Relaxed structures from a DFT study of the reaction N-H* + SiH3(NEt2) → N-SiH3* + HNEt2 (first ligand exchange) on β-Si3N4(0001) with 6.0 NH2 and 6.0 NH per nm²

They can include metastable forms, forms that only their symmetry keeps from distorting, and reference structures, such as a clean host or a free molecule. Many lattices were held, and may come from another functional. Learned potentials proposed many of the starting structures, and made any amorphous part.

A free molecule (4 C, 13 H, 1 N and 1 Si atoms), relaxed in r2SCAN+rVV10:
19
pbc="F F F"
Si -1.168 -0.523 1.846
H -2.581 -0.731 1.406
H -1.192 0.565 2.855
H -0.703 -1.796 2.449
C 1.26 1.814 -0.312
C -0.109 1.262 0.055
N -0.062 -0.09 0.608
C 0.51 -1.119 -0.256
C -0.242 -1.346 -1.564
H 1.172 2.86 -0.619
H 1.713 1.266 -1.142
H 1.94 1.76 0.543
H -0.562 1.909 0.815
H -0.772 1.316 -0.824
H 0.535 -2.052 0.316
H 1.557 -0.872 -0.474
H -0.222 -0.458 -2.2
H 0.212 -2.165 -2.128
H -1.288 -1.6 -1.374

A slab (4 C, 58 H, 70 N and 46 Si atoms), relaxed in r2SCAN+rVV10 with the first 60 atoms held:
178
Lattice="13.1581 0 0 -6.5791 11.3953 0 0 0 27.5" pbc="T T F"
H 10.907 0.976 6
H 6.859 1.361 6
H 1.971 1.461 6
H 4.328 4.775 6
H 0.28 5.159 6
H 8.55 5.26 6
H -2.251 8.573 6
H 6.859 8.958 6
H 1.971 9.058 6
H 4.546 1.866 6.36
H -0.657 2.727 6.36
H 9.268 3.005 6.359
H -2.033 5.664 6.36
H 5.922 6.525 6.36
H 2.69 6.803 6.359
H 4.546 9.463 6.36
H -0.657 10.323 6.36
H -3.89 10.602 6.359
N 8.772 0 7.197
Si 10.487 0.212 7.197
Si 7.731 1.378 7.197
Si 1.52 2.207 7.197
N -0.203 2.392 7.197
N 4.609 2.426 7.197
N 8.752 2.779 7.197
N 2.193 3.798 7.197
Si 3.908 4.011 7.197
Si 1.152 5.177 7.197
Si 8.099 6.006 7.197
N -1.97 6.225 7.197
N 6.376 6.19 7.197
N 2.173 6.577 7.197
N -4.386 7.597 7.197
Si -2.672 7.809 7.197
Si 7.731 8.975 7.197
Si 1.52 9.804 7.197
N -0.203 9.989 7.197
N 4.609 10.023 7.197
N -4.406 10.375 7.197
N 4.386 0 8.649
N 10.985 1.02 8.649
N 1.97 1.372 8.649
N 6.782 1.406 8.649
Si 5.059 1.591 8.649
Si -1.152 2.42 8.649
Si 9.251 3.586 8.649
N -2.193 3.798 8.649
N 4.406 4.818 8.649
N 0.203 5.205 8.649
N 8.549 5.171 8.649
Si -1.52 5.39 8.649
Si 5.427 6.218 8.649
Si 2.672 7.384 8.649
N 4.386 7.597 8.649
N -2.173 8.617 8.649
N 1.97 8.969 8.649
N 6.782 9.003 8.649
Si 5.059 9.188 8.649
Si -1.152 10.017 8.649
Si -3.908 11.183 8.649
N 8.772 -0.001 10.132
Si 10.493 0.2 10.102
Si 7.738 1.39 10.102
Si 1.505 2.208 10.102
N -0.219 2.391 10.095
N 4.618 2.414 10.094
N 8.76 2.792 10.094
N 2.193 3.798 10.132
Si 3.914 3.999 10.102
Si 1.16 5.189 10.101
Si 8.085 6.006 10.102
N -1.962 6.211 10.095
N 6.36 6.19 10.095
N 2.181 6.59 10.094
N -4.386 7.597 10.131
Si -2.664 7.797 10.101
Si 7.738 8.987 10.101
Si 1.505 9.804 10.102
N -0.219 9.99 10.093
N 4.618 10.01 10.095
N -4.399 10.389 10.093
N 4.386 0.002 11.642
N 10.991 1.001 11.557
N 1.95 1.374 11.555
N 6.795 1.422 11.556
Si 5.076 1.588 11.555
Si -1.163 2.407 11.556
Si 9.247 3.601 11.556
N -2.192 3.797 11.646
N 4.413 4.8 11.557
N 0.216 5.217 11.555
N 8.53 5.173 11.556
Si -1.503 5.384 11.555
Si 5.416 6.207 11.558
Si 2.667 7.4 11.556
N 4.386 7.597 11.648
N -2.165 8.599 11.554
N 1.948 8.972 11.556
N 6.795 9.017 11.556
Si 5.075 9.184 11.558
Si -1.164 10.008 11.554
Si -3.911 11.199 11.553
N -0.158 2.419 12.939
N 4.561 2.45 12.937
N 8.758 2.724 12.937
N -2.012 6.249 12.938
N 6.422 6.222 12.94
N 2.181 6.513 12.934
N -0.162 10.026 12.936
N 4.562 10.047 12.942
N -4.395 10.318 12.933
Si 10.475 0.225 13.02
Si 7.725 1.364 13.018
Si 1.536 2.205 13.019
Si 3.897 4.022 13.017
Si 1.145 5.156 13.016
Si 8.117 6.006 13.019
Si -2.677 7.822 13.015
Si 7.733 8.957 13.011
Si 1.532 9.808 13.019
N 8.771 0 13.184
N 2.193 3.794 13.182
N -4.381 7.593 13.176
H 4.135 1.816 13.616
H 9.518 2.672 13.618
H -0.496 3.102 13.619
H -2.434 5.617 13.62
H 2.947 6.456 13.609
H 6.085 6.9 13.624
H 4.134 9.413 13.619
H -3.633 10.267 13.611
H -0.499 10.706 13.619
N 10.913 1.134 14.426
N 6.722 1.304 14.426
N 2.101 1.37 14.422
N 4.334 4.926 14.424
N 0.144 5.089 14.423
N 8.678 5.173 14.426
N -2.243 8.725 14.424
N 2.079 8.949 14.405
N 6.739 8.905 14.426
H 1.799 0.413 14.545
H 11.897 1.336 14.549
H 6.047 2.049 14.537
H 1.8 7.978 14.469
H 6.079 9.666 14.524
H 8.371 4.218 14.554
H 5.313 5.141 14.559
H -0.524 5.837 14.559
H -1.263 8.934 14.564
H 10.503 0.775 15.279
H 7.231 1.138 15.284
H 2.027 1.897 15.283
H 3.898 4.611 15.282
H 0.633 4.863 15.279
H 8.599 5.707 15.282
H -2.681 8.396 15.275
H 7.266 8.77 15.281
H 2.016 9.405 15.307
H 4.288 7.57 15.918
H 4.71 9.967 16.207
H 1.907 6.641 16.485
H 1.036 10.917 16.731
Si 4.336 8.696 16.869
C 2.136 6.598 17.554
N 2.784 9.005 17.571
H 3.153 6.208 17.664
C 1.201 10.922 17.812
H 3.344 11.001 17.775
H 5.404 8.395 17.878
H 1.455 5.887 18.027
H 0.922 8.253 18.146
H 7.717 0.559 18.169
C 1.979 7.964 18.202
C 2.564 10.329 18.151
H 0.382 10.367 18.276
H 2.689 10.296 19.247
H 2.223 7.89 19.277

A slab (4 C, 58 H, 70 N and 46 Si atoms), relaxed in r2SCAN+rVV10 with the first 60 atoms held:
178
Lattice="13.1581 0 0 -6.5791 11.3953 0 0 0 27.5" pbc="T T F"
H 10.907 0.976 6
H 6.859 1.361 6
H 1.971 1.461 6
H 4.328 4.775 6
H 0.28 5.159 6
H 8.55 5.26 6
H -2.251 8.573 6
H 6.859 8.958 6
H 1.971 9.058 6
H 4.546 1.866 6.36
H -0.657 2.727 6.36
H 9.268 3.005 6.359
H -2.033 5.664 6.36
H 5.922 6.525 6.36
H 2.69 6.803 6.359
H 4.546 9.463 6.36
H -0.657 10.323 6.36
H -3.89 10.602 6.359
N 8.772 0 7.197
Si 10.487 0.212 7.197
Si 7.731 1.378 7.197
Si 1.52 2.207 7.197
N -0.203 2.392 7.197
N 4.609 2.426 7.197
N 8.752 2.779 7.197
N 2.193 3.798 7.197
Si 3.908 4.011 7.197
Si 1.152 5.177 7.197
Si 8.099 6.006 7.197
N -1.97 6.225 7.197
N 6.376 6.19 7.197
N 2.173 6.577 7.197
N -4.386 7.597 7.197
Si -2.672 7.809 7.197
Si 7.731 8.975 7.197
Si 1.52 9.804 7.197
N -0.203 9.989 7.197
N 4.609 10.023 7.197
N -4.406 10.375 7.197
N 4.386 0 8.649
N 10.985 1.02 8.649
N 1.97 1.372 8.649
N 6.782 1.406 8.649
Si 5.059 1.591 8.649
Si -1.152 2.42 8.649
Si 9.251 3.586 8.649
N -2.193 3.798 8.649
N 4.406 4.818 8.649
N 0.203 5.205 8.649
N 8.549 5.171 8.649
Si -1.52 5.39 8.649
Si 5.427 6.218 8.649
Si 2.672 7.384 8.649
N 4.386 7.597 8.649
N -2.173 8.617 8.649
N 1.97 8.969 8.649
N 6.782 9.003 8.649
Si 5.059 9.188 8.649
Si -1.152 10.017 8.649
Si -3.908 11.183 8.649
Si 10.492 0.201 10.101
Si 7.738 1.389 10.102
Si 1.506 2.208 10.102
N -0.219 2.393 10.094
N 4.617 2.413 10.095
N 8.759 2.792 10.094
N 2.192 3.799 10.132
Si 3.913 3.998 10.102
Si 1.159 5.19 10.102
Si 8.084 6.006 10.101
N -1.963 6.211 10.094
N 6.359 6.19 10.095
N 2.181 6.592 10.097
N 8.771 7.596 10.131
Si -2.667 7.796 10.097
Si 7.738 8.987 10.101
Si 1.506 9.803 10.105
N -0.219 9.988 10.094
N 4.616 10.01 10.094
N -4.4 10.39 10.095
N 2.193 11.394 10.132
N -2.174 8.603 11.547
N 4.384 0 11.647
N 10.989 1.005 11.552
N 1.953 1.377 11.556
N 6.795 1.416 11.554
Si 5.076 1.586 11.557
Si -1.163 2.409 11.555
Si 9.244 3.599 11.557
N 10.964 3.798 11.648
N 4.409 4.802 11.556
N 0.215 5.222 11.557
N 8.53 5.173 11.556
Si -1.506 5.384 11.555
Si 5.415 6.206 11.556
Si 2.667 7.402 11.56
N 1.95 8.973 11.564
N 6.795 9.016 11.554
Si 5.076 9.186 11.553
Si -1.165 10.007 11.552
Si -3.913 11.199 11.556
N 4.386 7.599 11.652
N -0.155 2.423 12.935
N 4.568 2.453 12.939
N 8.747 2.725 12.939
N 6.419 6.215 12.939
N -2.023 6.252 12.933
N 2.18 6.522 12.946
N -0.161 10.013 12.932
N 4.57 10.061 12.931
N -4.408 10.323 12.938
Si 10.477 0.237 13.018
Si 7.719 1.361 13.02
Si 1.539 2.209 13.019
Si 3.9 4.023 13.018
Si 1.144 5.159 13.019
Si 8.113 6.005 13.017
Si -2.694 7.822 13
Si 7.718 8.962 13.019
Si 1.53 9.811 13.029
N 8.774 -0.001 13.179
N 2.195 3.799 13.181
N 8.764 7.597 13.178
H 4.164 1.82 13.629
H 9.508 2.671 13.619
H -0.495 3.102 13.618
H -2.448 5.62 13.615
H 2.958 6.436 13.604
H 6.081 6.9 13.617
H 4.234 9.424 13.649
H -3.655 10.288 13.626
H -0.511 10.671 13.63
N 10.909 1.155 14.412
N 6.724 1.271 14.426
N 2.099 1.376 14.428
N 4.335 4.931 14.423
N 0.14 5.092 14.423
N 8.68 5.179 14.425
H 1.783 7.984 14.437
N -2.226 8.721 14.407
N 6.719 8.886 14.426
H 11.891 1.36 14.546
H -0.533 5.838 14.544
H -1.221 8.819 14.504
N 1.978 8.981 14.474
H 1.771 0.429 14.563
H 6.08 2.028 14.612
H 8.377 4.223 14.556
H 5.316 5.139 14.556
H 6.078 9.647 14.605
H 10.476 0.843 15.271
H 7.219 0.975 15.258
H 2.027 1.914 15.282
H 3.903 4.612 15.28
H 0.635 4.903 15.285
H 8.595 5.713 15.281
H -2.64 8.346 15.252
H 7.203 8.613 15.271
H 4.014 9.842 15.942
Si 2.533 9.619 15.966
H -1.126 9.66 16.26
H 1.964 10.95 16.298
H 3.914 0.131 16.592
H -1.366 7.143 16.561
H 0.357 7.26 16.927
H 6.333 0.429 17.105
H 2.289 8.658 17.067
N -0.571 9.764 17.105
C -0.643 7.319 17.363
C 4.273 0.106 17.627
C -0.838 11.087 17.661
C -0.854 8.67 18.025
H 4.133 1.105 18.053
H -0.757 6.512 18.091
H -2.934 10.807 18.192
H -1.874 8.713 18.452
H -0.456 11.1 18.688
H -0.162 8.773 18.87

A slab (4 C, 58 H, 70 N and 46 Si atoms), relaxed in r2SCAN+rVV10 with the first 60 atoms held:
178
Lattice="13.1581 0 0 -6.5791 11.3953 0 0 0 27.5" pbc="T T F"
H 10.907 0.976 6
H 6.859 1.361 6
H 1.971 1.461 6
H 4.328 4.775 6
H 0.28 5.159 6
H 8.55 5.26 6
H -2.251 8.573 6
H 6.859 8.958 6
H 1.971 9.058 6
H 4.546 1.866 6.36
H -0.657 2.727 6.36
H 9.269 3.005 6.359
H -2.033 5.664 6.36
H 5.922 6.525 6.36
H 2.689 6.803 6.359
H 4.546 9.463 6.36
H -0.657 10.323 6.36
H -3.89 10.602 6.359
N 8.772 0 7.197
Si 10.487 0.212 7.197
Si 7.731 1.379 7.197
Si 1.52 2.207 7.197
N -0.203 2.392 7.197
N 4.609 2.426 7.197
N 8.752 2.779 7.197
N 2.193 3.798 7.197
Si 3.908 4.011 7.197
Si 1.152 5.177 7.197
Si 8.099 6.006 7.197
N -1.97 6.225 7.197
N 6.376 6.191 7.197
N 2.173 6.577 7.197
N -4.386 7.597 7.197
Si -2.672 7.809 7.197
Si 7.731 8.975 7.197
Si 1.52 9.804 7.197
N -0.203 9.989 7.197
N 4.609 10.023 7.197
N -4.406 10.375 7.197
N 4.386 0 8.649
N 10.985 1.02 8.649
N 1.97 1.372 8.649
N 6.783 1.406 8.649
Si 5.059 1.591 8.649
Si -1.152 2.42 8.649
Si 9.251 3.586 8.649
N -2.193 3.799 8.649
N 4.406 4.818 8.649
N 0.203 5.205 8.649
N 8.549 5.171 8.649
Si -1.52 5.389 8.649
Si 5.427 6.218 8.649
Si 2.672 7.384 8.649
N 4.386 7.597 8.649
N -2.173 8.617 8.649
N 1.97 8.969 8.649
N 6.782 9.003 8.649
Si 5.059 9.188 8.649
Si -1.152 10.017 8.649
Si -3.908 11.183 8.649
N 8.772 0 10.135
Si 10.494 0.2 10.102
Si 7.738 1.39 10.102
Si 1.505 2.207 10.101
N -0.219 2.391 10.094
N 4.618 2.413 10.094
N 8.76 2.792 10.094
N 2.193 3.798 10.132
Si 3.914 3.998 10.101
Si 1.159 5.189 10.101
Si 8.085 6.006 10.102
N -1.962 6.212 10.094
N 6.361 6.19 10.094
N 2.181 6.59 10.093
N -4.386 7.597 10.134
Si -2.664 7.797 10.102
Si 7.738 8.987 10.102
Si 1.505 9.805 10.1
N -0.219 9.99 10.093
N 4.619 10.01 10.094
N -4.399 10.389 10.094
N 4.386 0.001 11.644
N 10.993 1 11.557
N 1.95 1.375 11.555
N 6.795 1.422 11.557
Si 5.075 1.587 11.554
Si -1.163 2.408 11.555
Si 9.247 3.601 11.556
N -2.193 3.798 11.646
N 4.414 4.799 11.556
N 0.215 5.218 11.554
N 8.531 5.174 11.556
Si -1.504 5.385 11.555
Si 5.417 6.206 11.556
Si 2.668 7.4 11.553
N 4.387 7.596 11.646
N -2.165 8.599 11.556
N 1.95 8.972 11.552
N 6.795 9.018 11.556
Si 5.075 9.184 11.556
Si -1.163 10.007 11.554
Si -3.912 11.198 11.555
N -0.156 2.425 12.936
N 4.556 2.448 12.935
N 8.758 2.723 12.938
N -2.018 6.249 12.937
N 6.422 6.22 12.938
N 2.185 6.51 12.929
N -0.157 10.028 12.935
N 4.556 10.044 12.939
N -4.4 10.32 12.937
Si 10.478 0.225 13.02
Si 7.724 1.364 13.02
Si 1.537 2.208 13.017
Si 3.898 4.023 13.017
Si 1.146 5.157 13.015
Si 8.117 6.008 13.018
Si -2.68 7.823 13.018
Si 7.726 8.96 13.018
Si 1.537 9.808 13.015
N 8.773 0.002 13.192
N 2.194 3.796 13.183
N -4.384 7.597 13.182
H 4.126 1.814 13.611
H 9.521 2.672 13.615
H -0.491 3.112 13.614
H -2.443 5.615 13.616
H 2.945 6.46 13.61
H 6.084 6.902 13.619
H 4.122 9.41 13.612
H -3.64 10.271 13.617
H -0.492 10.713 13.614
N 10.934 1.132 14.418
N 6.711 1.306 14.42
N 2.098 1.373 14.423
N 4.344 4.923 14.425
N 0.144 5.092 14.422
N 8.679 5.174 14.424
H 1.79 7.971 14.439
N -2.233 8.726 14.422
N 2.091 8.937 14.39
N 6.722 8.89 14.422
H 1.792 0.417 14.548
H 11.916 1.352 14.524
H 6.027 2.046 14.514
H 8.372 4.218 14.549
H -0.531 5.836 14.545
H -1.251 8.942 14.537
H 6.038 9.626 14.542
H 5.328 5.125 14.551
H 10.522 0.816 15.285
H 7.201 1.144 15.29
H 2.029 1.903 15.281
H 3.918 4.591 15.281
H 0.647 4.899 15.278
H 8.602 5.704 15.282
H -2.64 8.388 15.285
H 7.209 8.687 15.284
H 1.994 9.385 15.293
H 4.501 8.024 16.24
H 2.16 11.376 16.152
H 2.465 6.667 16.463
H 0.101 8.031 16.555
H -0.074 9.777 16.747
Si 3.386 7.626 17.127
C 8.901 0.092 17.229
C 0.002 8.832 17.294
H 4.104 10.286 17.27
H 9.426 1.036 17.406
N 2.48 9.026 17.559
H 7.923 0.165 17.715
H -0.931 8.675 17.844
C 3.129 10.313 17.771
C 1.196 8.834 18.242
H 3.953 6.906 18.311
H 1.209 7.889 18.805
H 3.332 10.479 18.843
H 1.078 9.621 18.998

A slab (4 C, 58 H, 70 N and 46 Si atoms), relaxed in r2SCAN+rVV10 with the first 60 atoms held:
178
Lattice="13.1581 0 0 -6.5791 11.3953 0 0 0 27.5" pbc="T T F"
H 10.907 0.976 6
H 6.859 1.361 6
H 1.971 1.461 6
H 4.328 4.775 6
H 0.28 5.159 6
H 8.55 5.26 6
H -2.251 8.573 6
H 6.859 8.958 6
H 1.971 9.058 6
H 4.546 1.866 6.36
H -0.657 2.727 6.36
H 9.269 3.005 6.359
H -2.033 5.664 6.36
H 5.922 6.525 6.36
H 2.689 6.803 6.359
H 4.546 9.463 6.36
H -0.657 10.323 6.36
H -3.89 10.602 6.359
N 8.772 0 7.197
Si 10.487 0.212 7.197
Si 7.731 1.379 7.197
Si 1.52 2.207 7.197
N -0.203 2.392 7.197
N 4.609 2.426 7.197
N 8.752 2.779 7.197
N 2.193 3.798 7.197
Si 3.908 4.011 7.197
Si 1.152 5.177 7.197
Si 8.099 6.006 7.197
N -1.97 6.225 7.197
N 6.376 6.191 7.197
N 2.173 6.577 7.197
N -4.386 7.597 7.197
Si -2.672 7.809 7.197
Si 7.731 8.975 7.197
Si 1.52 9.804 7.197
N -0.203 9.989 7.197
N 4.609 10.023 7.197
N -4.406 10.375 7.197
N 4.386 0 8.649
N 10.985 1.02 8.649
N 1.97 1.372 8.649
N 6.783 1.406 8.649
Si 5.059 1.591 8.649
Si -1.152 2.42 8.649
Si 9.251 3.586 8.649
N -2.193 3.799 8.649
N 4.406 4.818 8.649
N 0.203 5.205 8.649
N 8.549 5.171 8.649
Si -1.52 5.389 8.649
Si 5.427 6.218 8.649
Si 2.672 7.384 8.649
N 4.386 7.597 8.649
N -2.173 8.617 8.649
N 1.97 8.969 8.649
N 6.782 9.003 8.649
Si 5.059 9.188 8.649
Si -1.152 10.017 8.649
Si -3.908 11.183 8.649
N 8.773 0 10.131
Si 10.493 0.2 10.102
Si 7.739 1.39 10.101
Si 1.505 2.207 10.102
N -0.219 2.391 10.095
N 4.618 2.413 10.094
N 8.76 2.792 10.094
N 2.193 3.798 10.132
Si 3.914 3.998 10.101
Si 1.159 5.188 10.101
Si 8.085 6.006 10.101
N -1.962 6.211 10.094
N 6.36 6.19 10.094
N 2.181 6.59 10.093
N -4.386 7.597 10.132
Si -2.665 7.797 10.101
Si 7.739 8.987 10.101
Si 1.505 9.804 10.1
N -0.219 9.989 10.093
N 4.619 10.01 10.094
N -4.398 10.389 10.094
N 4.387 0 11.647
N 10.991 1.002 11.557
N 1.95 1.374 11.556
N 6.796 1.42 11.555
Si 5.077 1.587 11.556
Si -1.164 2.408 11.556
Si 9.245 3.6 11.556
N 10.964 3.798 11.648
N 4.412 4.801 11.555
N 0.214 5.216 11.554
N 8.531 5.174 11.555
Si -1.505 5.384 11.555
Si 5.416 6.207 11.556
Si 2.667 7.401 11.553
N 4.387 7.597 11.647
N -2.167 8.6 11.555
N 1.951 8.972 11.551
N 6.796 9.018 11.556
Si 5.076 9.184 11.555
Si -1.162 10.005 11.555
Si -3.911 11.198 11.556
N -0.158 2.421 12.938
N 4.56 2.452 12.936
N 8.753 2.722 12.938
N -2.016 6.25 12.937
N 6.422 6.218 12.939
N 2.179 6.514 12.929
N -0.157 10.015 12.936
N 4.561 10.047 12.938
N -4.401 10.32 12.939
Si 10.476 0.225 13.018
Si 7.723 1.36 13.02
Si 1.536 2.207 13.018
Si 3.896 4.025 13.016
Si 1.144 5.158 13.015
Si 8.117 6.007 13.018
Si -2.679 7.823 13.018
Si 7.726 8.959 13.017
Si 1.537 9.803 13.018
N 2.192 3.796 13.183
N -4.384 7.596 13.183
N 2.193 11.393 13.186
H 4.138 1.818 13.616
H 9.511 2.677 13.621
H -0.496 3.104 13.618
H -2.439 5.616 13.617
H 2.938 6.466 13.611
H 6.087 6.904 13.617
H 4.115 9.409 13.6
H -3.64 10.269 13.617
H -0.496 10.695 13.619
N 10.924 1.125 14.427
N 6.712 1.29 14.415
N 2.098 1.373 14.424
N 4.337 4.928 14.425
N 0.145 5.097 14.425
N 8.683 5.172 14.421
N -2.236 8.723 14.426
N 6.719 8.887 14.421
N 2.105 8.954 14.397
H 1.794 0.417 14.549
H 11.906 1.333 14.546
H 5.32 5.135 14.547
H 1.809 7.995 14.517
H 6.043 9.63 14.543
H 6.04 2.031 14.561
H 8.372 4.219 14.557
H -0.524 5.846 14.552
H -1.253 8.928 14.555
H 10.508 0.786 15.284
H 7.156 0.999 15.274
H 2.025 1.903 15.282
H 3.923 4.579 15.28
H 0.643 4.894 15.282
H 8.637 5.707 15.278
H -2.658 8.387 15.283
H 7.211 8.684 15.282
H 2.169 9.447 15.282
H 4.173 8.276 15.881
H 8.811 0.741 16.72
H 0.014 10.64 16.789
C 4.288 8.051 16.944
H 4.635 7.018 17.027
H 0.11 8.234 17.019
H 2.276 7.426 17.324
H 5.071 8.692 17.357
N 2.309 9.501 17.489
H 4.075 10.613 17.478
Si 0.58 9.523 17.581
C 2.964 8.199 17.683
C 9.032 0.575 17.779
C 3.106 10.617 17.992
H 9.705 1.37 18.109
H 8.098 0.679 18.339
H 3.121 8.007 18.759
H 0.047 9.648 18.972
H 3.325 10.478 19.067

A slab (4 C, 58 H, 70 N and 46 Si atoms), relaxed in r2SCAN+rVV10 with the first 60 atoms held:
178
Lattice="13.1581 0 0 -6.5791 11.3953 0 0 0 27.5" pbc="T T F"
H 10.907 0.976 6
H 6.859 1.361 6
H 1.971 1.461 6
H 4.328 4.775 6
H 0.28 5.159 6
H 8.55 5.26 6
H -2.251 8.573 6
H 6.859 8.958 6
H 1.971 9.058 6
H 4.546 1.866 6.36
H -0.657 2.727 6.36
H 9.269 3.005 6.359
H -2.033 5.664 6.36
H 5.922 6.525 6.36
H 2.689 6.803 6.359
H 4.546 9.463 6.36
H -0.657 10.323 6.36
H -3.89 10.602 6.359
N 8.772 0 7.197
Si 10.487 0.212 7.197
Si 7.731 1.379 7.197
Si 1.52 2.207 7.197
N -0.203 2.392 7.197
N 4.609 2.426 7.197
N 8.752 2.779 7.197
N 2.193 3.798 7.197
Si 3.908 4.011 7.197
Si 1.152 5.177 7.197
Si 8.099 6.006 7.197
N -1.97 6.225 7.197
N 6.376 6.191 7.197
N 2.173 6.577 7.197
N -4.386 7.597 7.197
Si -2.672 7.809 7.197
Si 7.731 8.975 7.197
Si 1.52 9.804 7.197
N -0.203 9.989 7.197
N 4.609 10.023 7.197
N -4.406 10.375 7.197
N 4.386 0 8.649
N 10.985 1.02 8.649
N 1.97 1.372 8.649
N 6.783 1.406 8.649
Si 5.059 1.591 8.649
Si -1.152 2.42 8.649
Si 9.251 3.586 8.649
N -2.193 3.799 8.649
N 4.406 4.818 8.649
N 0.203 5.205 8.649
N 8.549 5.171 8.649
Si -1.52 5.389 8.649
Si 5.427 6.218 8.649
Si 2.672 7.384 8.649
N 4.386 7.597 8.649
N -2.173 8.617 8.649
N 1.97 8.969 8.649
N 6.782 9.003 8.649
Si 5.059 9.188 8.649
Si -1.152 10.017 8.649
Si -3.908 11.183 8.649
N 8.772 0 10.132
Si 10.494 0.2 10.102
Si 7.739 1.39 10.101
Si 1.506 2.207 10.101
N -0.219 2.391 10.094
N 4.617 2.413 10.094
N 8.76 2.793 10.094
N 2.193 3.798 10.133
Si 3.914 3.998 10.101
Si 1.159 5.188 10.101
Si 8.085 6.007 10.102
N -1.961 6.212 10.094
N 6.361 6.19 10.094
N 2.182 6.589 10.092
N -4.385 7.597 10.133
Si -2.664 7.798 10.102
Si 7.738 8.987 10.102
Si 1.505 9.805 10.099
N -0.219 9.99 10.093
N 4.619 10.01 10.095
N -4.399 10.389 10.094
N 1.951 8.971 11.549
N 4.386 0 11.645
N 10.991 1.002 11.556
N 1.95 1.374 11.556
N 6.795 1.422 11.556
Si 5.075 1.587 11.555
Si -1.163 2.408 11.555
Si 9.247 3.602 11.556
N -2.193 3.799 11.646
N 4.414 4.799 11.556
N 0.215 5.217 11.555
N 8.531 5.175 11.556
Si -1.504 5.385 11.555
Si 5.417 6.207 11.556
Si 2.668 7.4 11.552
N 4.387 7.597 11.646
N -2.166 8.6 11.557
N 6.795 9.018 11.557
Si 5.075 9.184 11.557
Si -1.163 10.007 11.555
Si -3.912 11.198 11.555
N -0.158 2.421 12.938
N 4.56 2.448 12.938
N 8.758 2.725 12.938
N -2.016 6.25 12.938
N 6.422 6.222 12.938
N 2.183 6.511 12.929
N -0.156 10.024 12.935
N 4.561 10.047 12.939
N -4.401 10.321 12.938
Si 10.478 0.226 13.019
Si 7.726 1.365 13.016
Si 1.535 2.206 13.018
Si 3.898 4.022 13.017
Si 1.146 5.156 13.015
Si 8.117 6.009 13.019
Si -2.679 7.823 13.019
Si 7.725 8.96 13.019
Si 1.539 9.809 13.01
N 8.773 0.001 13.181
N 2.194 3.794 13.182
N -4.384 7.598 13.184
H 4.131 1.814 13.615
H 9.519 2.671 13.617
H -0.497 3.102 13.619
H -2.439 5.616 13.618
H 2.946 6.458 13.606
H 6.086 6.907 13.617
H 4.13 9.414 13.616
H -3.641 10.273 13.618
H -0.49 10.71 13.615
N 10.917 1.13 14.427
N 6.723 1.301 14.425
N 2.097 1.372 14.424
N 4.339 4.926 14.424
N 0.145 5.092 14.424
N 8.679 5.174 14.424
N -2.232 8.725 14.426
N 2.102 8.944 14.386
N 6.722 8.891 14.426
H 11.901 1.336 14.546
H 6.045 2.045 14.533
H 8.375 4.217 14.547
H 5.319 5.146 14.541
H 1.804 7.979 14.451
H -1.251 8.94 14.547
H 1.786 0.418 14.551
H -0.523 5.841 14.553
H 6.045 9.632 14.553
H 10.514 0.767 15.282
H 7.235 1.142 15.283
H 2.021 1.904 15.282
H 3.933 4.578 15.283
H 0.644 4.885 15.279
H 8.601 5.703 15.283
H -2.653 8.396 15.285
H 7.22 8.693 15.285
H 2.02 9.405 15.284
H 4.288 7.557 16.419
H 0.412 10.495 16.472
H 0.548 7.721 16.618
H 4.31 9.998 16.641
H 2.03 6.792 16.656
C 1.416 7.48 17.249
Si 3.911 8.708 17.271
N 2.206 8.683 17.481
C 0.255 10.243 17.526
H -0.524 9.477 17.569
H -0.13 11.13 18.036
C 1.546 9.776 18.189
H 2.252 10.615 18.231
H 0.388 5.873 18.271
C 0.944 6.782 18.519
H 4.682 8.63 18.55
H 0.279 7.422 19.106
H 1.792 6.507 19.153
H 1.338 9.506 19.237
